Simulation summary

| compound | symmetry | theory | remark | result |
|---|---|---|---|---|
| LaAu₂O₄ | C2/c, No. 15 | r2SCAN meta-GGA | - | elastic constant (C11) 191 GPa; elastic constant (C12) 113 GPa; elastic constant (C13) 101 GPa; elastic constant (C22) 259 GPa; elastic constant (C23) 126 GPa; elastic constant (C33) 181 GPa |
| Ca₆P₃F | Cmc2₁, No. 36 | r2SCAN+rVV10 | - | states at the Fermi level 0.34 per eV per atom |
| Cs₂Na₁₂S₇ | P-3, No. 147 | r2SCAN shifted to the HSE06 gap | - | refractive index at 589 nm (across c) 1.98; refractive index at 589 nm (along c) 1.99 |
| Sc₃Hf₂N₄ | C2/m, No. 12 | r2SCAN meta-GGA | - | elastic constant (C44) 145 GPa; elastic constant (C55) 130 GPa; elastic constant (C66) 106 GPa; elastic constant (C15) 32.5 GPa; elastic constant (C25) -4.0 GPa; elastic constant (C35) 13.5 GPa |
| BaAu₂ZnSn | I-4m2, No. 119 | r2SCAN meta-GGA | - | quadrupole coupling size (Zn) 9.18 MHz; highest NQR line (Zn) 2.75 MHz; field gradient Vzz (Sn) -8.97 ×10²¹ V/m²; field gradient's asymmetry (Sn) 0.00 |
| Li3NpSb2Se6 | C2/m | r2SCAN shifted to the HSE06 gap | - | refractive index at 589 nm (perpendicular to the ab plane) 3.44; refractive index at 589 nm (along a) 3.70; refractive index at 589 nm (along b) 3.74 |
| CrPd₄Pt₃ | Immm, No. 71 | r2SCAN meta-GGA | - | electrons per atom (filled shells, Cr 3d) 4.8; band centre from the Fermi level (filled shells, Cr 3d) -2.12 eV; electrons per atom (filled shells, Pd 4d) 9.3; band centre from the Fermi level (filled shells, Pd 4d) -2.73 eV; electrons per atom (filled shells, Pt 5d) 8.9; band centre from the Fermi level (filled shells, Pt 5d) -3.37 eV |
| Ba2FeTeO6 | I4/mmm | r2SCAN+U | - | sizes of spin moments (with spin-orbit coupling, Fe) 3.40 μB |
| Ba5Ge3F | I4/mcm | HSE06 hybrid DFT | - | computed band gap 0.00 eV |
| Hf₂Zr₂C₃ | C2/m, No. 12 | r2SCAN meta-GGA | - | mean Bader charge (Hf) 1.49 e; mean Bader charge (Zr) 1.79 e; mean Bader charge (C) -2.19 e |
| La₄Ir₆O₁₉ | I23, No. 197 | HSE06 hybrid DFT | - | sizes of the largest moments within atomic spheres (Ir) 0.71 μB; sizes of the largest moments within atomic spheres (O) 0.13 μB |
| Na₄NdPu₃S₈ | R-3m, No. 166 | r2SCAN meta-GGA | - | nearest neighbours (Pu–S) 2.81 Å; nearest neighbours (Nd–S) 2.84 Å; nearest neighbours (Na–S) 2.93 Å |
| TiFe₄Al₈ | I4/mmm, No. 139 | r2SCAN meta-GGA | - | shear modulus 90.4 GPa; Young's modulus 219 GPa; Poisson ratio 0.21; density 4.49 g/cm³; hydrostatic bulk modulus 126 GPa; universal anisotropy index 0.38 |
| CaTa₂O(P₄O₁₃)(P₂O₇) | C2/m, No. 12 | r2SCAN meta-GGA | - | mean Bader charge (Ca) 1.70 e; mean Bader charge (Ta) 3.13 e; mean Bader charge (P) 3.91 e; mean Bader charge (O) -1.49 e |
| Cu₄Si | I4/m, No. 87 | r2SCAN meta-GGA | - | interband ε2 (0.5 eV) 88; interband ε2 (0.75 eV) 50; interband ε2 (1 eV) 25; interband ε2 (1.25 eV) 11; interband ε2 (1.5 eV) 7.0; interband ε2 (2 eV) 6.3 |
| BiCu₇O₁₂ | Im-3, No. 204 | r2SCAN meta-GGA | - | largest spin moment within a sphere 0.76 μB; best other order less best altermagnet -66 meV per magnetic atom |
| MgGeSe3 | P21/m | r2SCAN+rVV10 | - | field gradient Vzz (Mg) 1.73 ×10²¹ V/m²; field gradient's asymmetry (Mg) 0.10; quadrupole coupling size (Mg) 8.32 MHz; highest NQR line (Mg) 2.49 MHz; field gradient Vzz (Ge) -6.86 ×10²¹ V/m²; field gradient's asymmetry (Ge) 0.23 |
| terbium triformate | R3m, No. 160 | r2SCAN meta-GGA | 4f levels left out | gap slope with pressure -18.6 meV/GPa; computed gap slope with log volume 1.73 eV; computed least direct gap slope with log volume 1.73 eV; hydrostatic bulk modulus 92.9 GPa |
| BaP₈ | P-1, No. 2 | r2SCAN meta-GGA | - | elastic constant (C45) -4.1 GPa; elastic constant (C46) -10.7 GPa; elastic constant (C56) -0.7 GPa |
| MgScTa₂N₄ | P2/m, No. 10 | r2SCAN meta-GGA | - | field gradient Vzz (Mg) -0.10 ×10²¹ V/m²; field gradient's asymmetry (Mg) 0.61; quadrupole coupling size (Mg) 0.484 MHz; highest NQR line (Mg) 0.137 MHz; field gradient Vzz (Sc) 0.20 ×10²¹ V/m²; field gradient's asymmetry (Sc) 0.86 |
| SrLa4N5 | Immm | r2SCAN meta-GGA | - | mean Bader charge (Sr) 1.44 e; mean Bader charge (La) 1.80 e; mean Bader charge (N) -1.73 e |
| Pb(AsF₆)₂ | P-4m2, No. 115 | r2SCAN+rVV10 | - | hole mass (in the ab plane) 1.6 m_e |
| C₂₆H₂₆Br₂CuN₆O₂S₂ | P-1, No. 2 | r2SCAN+rVV10 | - | hole mass (at 4° from b) 2.8 m_e; hole mass (at 13° from the normal to the bc plane) 11 m_e |
| La₆Sb₂Te₃S | C2/m, No. 12 | r2SCAN+rVV10 | - | electrons per atom (filled shells, La 5d) 2.1; band centre from the Fermi level (filled shells, La 5d) -2.94 eV; electrons per atom (filled shells, La 4f) 0.2; band centre from the Fermi level (filled shells, La 4f) -2.11 eV; electrons per atom (filled shells, Sb 5s) 1.5; band centre from the Fermi level (filled shells, Sb 5s) -9.32 eV |
| Li4BeI6 | Cc | r2SCAN+rVV10 | - | mean Bader basin volume (Li) 4.4 Å³; mean Bader basin volume (Be) 2.5 Å³; mean Bader basin volume (I) 54.7 Å³ |
| SrCaSn6 | R-3m | r2SCAN meta-GGA | - | states at the Fermi level 0.41 per eV per atom |
| Ba₂Pt₄Zn₃Ga | P-4m2, No. 115 | r2SCAN meta-GGA | - | computed band gap with spin-orbit coupling 0.00 eV |
| K3EuF7 | Cm | r2SCAN meta-GGA | - | site moments (Eu) 5.46 μB |
| K₃MnH₆ | Fm-3m, No. 225 | HSE06 hybrid DFT | - | computed least direct gap 2.64 eV |
| Ba₄Sb₂SiSe₁₁ | Cmc2₁, No. 36 | r2SCAN+rVV10 | - | volume 29.4 Å³ per atom |
| BaIrSb₂ | R-3m, No. 166 | r2SCAN+rVV10 | - | unscreened plasma energy of free electrons 3.36 eV; least unscreened plasma energy over polarisations 2.86 eV; lowest plasmon 13.09 eV; sunlight absorbed by an opaque piece 59 %; daylight through a 10 nm film 37 %; width of hyperbolic range 0.00 eV |
| Fr₂As₂P | Fmmm, No. 69 | r2SCAN+rVV10 | - | field gradient Vzz (As) -19.1 ×10²¹ V/m²; field gradient's asymmetry (As) 0.67; quadrupole coupling size (As) 143 MHz; highest NQR line (As) 76.9 MHz; field gradient Vzz (P) -6.82 ×10²¹ V/m²; field gradient's asymmetry (P) 0.88 |